Computed values

Compound, Symmetry, Theory, Result
CuAg2O4, P21/c, "r2SCAN+U, with HSE06's ε∞", "highest vibration at Γ, with the longitudinal shift 639 cm⁻¹"
nickel tungsten oxide (NiWO4), P-1, "r2SCAN+U, with HSE06's ε∞", "highest vibration at Γ, with the longitudinal shift 1029 cm⁻¹; static birefringence 2.14"
Ti3Cu2O8, C2/m, "r2SCAN+U, with HSE06's ε∞", "highest vibration at Γ, with the longitudinal shift 761 cm⁻¹; largest principal refractive index 2.38"
MoNbO4, I41md, "r2SCAN+U, with HSE06's ε∞", "highest vibration at Γ, with the longitudinal shift 786 cm⁻¹"
Cu5O2(PO4)2, P-1, "r2SCAN+U, with HSE06's ε∞", "highest vibration at Γ, with the longitudinal shift 1199 cm⁻¹; static birefringence 0.5"
CrAl19O30, P1, "r2SCAN+U, with HSE06's ε∞", "highest vibration at Γ, with the longitudinal shift 902 cm⁻¹; width of negative permittivity between 770 and 1250 cm⁻¹ 98 cm⁻¹"
Sn2Ti5Cu7Na14O28, C2/m, "r2SCAN+U, with HSE06's ε∞", "highest vibration at Γ, with the longitudinal shift 679 cm⁻¹; static birefringence 3.54"
CrNbO4, P2/c, "r2SCAN+U, with HSE06's ε∞", "highest vibration at Γ, with the longitudinal shift 846 cm⁻¹; static birefringence 1.56"
monoclinic MnSb2S4, C2/m, "r2SCAN+rVV10, with HSE06's ε∞", "highest vibration at Γ, with the longitudinal shift 337 cm⁻¹; largest principal refractive index 3.24"
Ruddlesden-Popper MnSr2O4, -, "r2SCAN+U, with PBEsol+U's ε∞", "highest vibration at Γ, with the longitudinal shift 687 cm⁻¹; static birefringence 1.37"
V3Cr2AlO12, C2/m, "r2SCAN+U, with HSE06's ε∞", "highest vibration at Γ, with the longitudinal shift 1008 cm⁻¹; static birefringence 4.63"
CrVO4, Pmn21, "r2SCAN+U, with HSE06's ε∞", "highest vibration at Γ, with the longitudinal shift 853 cm⁻¹; largest principal refractive index 2.81"
FeBeF4, Cmcm, "r2SCAN+rVV10, with HSE06's ε∞", "highest vibration at Γ, with the longitudinal shift 922 cm⁻¹; total width of the hyperbolic ranges 301 cm⁻¹"
α-gadolinium metaborate, -, "r2SCAN, with HSE06's ε∞", "highest vibration at Γ, with the longitudinal shift 1580 cm⁻¹"
NaGdFe2Ti4O12, P42mc, "r2SCAN+U, with HSE06's ε∞", "highest vibration at Γ, with the longitudinal shift 833 cm⁻¹; largest principal refractive index 2.35"
Ca2Ru2O7, Ima2, "r2SCAN, with HSE06's ε∞", "highest vibration at Γ, with the longitudinal shift 820 cm⁻¹; largest principal refractive index 2.81"
UKS3, Pnma, "r2SCAN, with PBEsol+U's ε∞", "highest vibration at Γ, with the longitudinal shift 415 cm⁻¹"
RuTiYO6, C2/m, "r2SCAN, with HSE06's ε∞", "highest vibration at Γ, with the longitudinal shift 763 cm⁻¹; static birefringence 2.41"
Ti2MnCu2O8, Pmn21, "r2SCAN+U, with HSE06's ε∞", "highest vibration at Γ, with the longitudinal shift 767 cm⁻¹; static birefringence 1.71"
orthorhombic VCaO3, -, "r2SCAN+U, with HSE06's ε∞", "highest vibration at Γ, with the longitudinal shift 833 cm⁻¹; largest principal refractive index 2.47"
FeGa2N3, Cmc21, "r2SCAN, with HSE06's ε∞", "highest vibration at Γ, with the longitudinal shift 729 cm⁻¹"
Ca3Fe7Si6O24, C2, "r2SCAN+U, with HSE06's ε∞", "highest vibration at Γ, with the longitudinal shift 1003 cm⁻¹; largest principal refractive index 1.92"
Gd9Ti6NbO28, Pm, "r2SCAN, with HSE06's ε∞", "highest vibration at Γ, with the longitudinal shift 806 cm⁻¹; largest principal refractive index 2.20"
LiNbO3-type nickel titanium trioxide, -, "r2SCAN+U, with HSE06's ε∞", "highest vibration at Γ, with the longitudinal shift 800 cm⁻¹; largest principal refractive index 2.33"